## NH₂/NH-terminated β-Si₃N₄(101̄0) (4.5 NH₂/nm², 4.5 NH/nm²), etch step (*N)3SiF + HF(g) + NH3(g) → (*N)2SiF2 + *NH + NH3(g) (HF breaking the Si-N back bond, with NH3 as the proton's relay), simulation cell of 1.32 nm²
rev-vdW-DF2//r²SCAN+rVV10 results
remark: r2SCAN+rVV10 missed its lab check on barriers
activation energy E_a with respect to the adsorbed reactant state: 1.21 eV
transition-state energy relative to the separated reactants: -0.22 eV
reverse activation barrier with respect to the adsorbed final state: 0.51 eV

## cubic yttrium(III) oxide in No. 206, point defect Zr(Y), Y site with 6 O ligands, mean bond length 2.28 Å, net spin moment 1 μB when the charge is 0 and 0 μB when it is -1, metastable geometry at charge 0
r²SCAN + one-dimensional multiphonon theory with HSE06 coupling results
remark: such values missed their lab check badly, and real capture can be far faster
electron trapping cross-section at 300 K, direct multiphonon mechanism, trap charge 0 before capture: 7.7e-17 cm²

## diamond-cubic Ge in Fd-3m, C on Ge's site next to C on Ge's site, net spin 1 μB at charge -1 and 0 μB at charge -2
r²SCAN results
remark: the spin is unsure; the pair isn't bound at some charges; one charge would lose its carrier to a band; such values missed their lab check
relaxation energy in charge state -1, from the equilibrium geometry of charge state -2: 0.08 eV
Huang–Rhys factor S for relaxation in charge state -1 from the geometry of charge state -2: 3.9
effective phonon frequency ħΩ for charge state -1 in the -1/-2 configuration coordinate diagram: 21 meV
relaxation energy in charge state -2, from the equilibrium geometry of charge state -1: 0.09 eV
Huang–Rhys factor S for relaxation in charge state -2 from the geometry of charge state -1: 4.1
effective phonon frequency ħΩ for charge state -2 in the -1/-2 configuration coordinate diagram: 22 meV

## ditantalum silicide (Ta₂Si) in No. 140
PBEsol on rescaled r²SCAN geometries results
remark: not checked against measurements
bulk ballistic G/A along [001] (T = 300 K): 0.501 ×10¹⁵ S/m²